Computed values

crystal & space group & functional & result \\
\hline
tetragonal titanium(III) oxyfluoride & P41212 & PET-OMat-S (machine-learned potential) & mean atomic volume 11.8 Å³/atom \\
tetragonal Ba2In2P2O & I4/mmm & BLYP & mean atomic volume 28.6 Å³/atom \\
Ce2S2Cl5 & Cmmm & DFT-PBEsol & E_f -1.56 eV per atom \\
tetragonal Al4GaN5 & I-4 & DFT-PBEsol & lowest zone-center optical phonon frequency (negative if imaginary) 246.0 cm-1 \\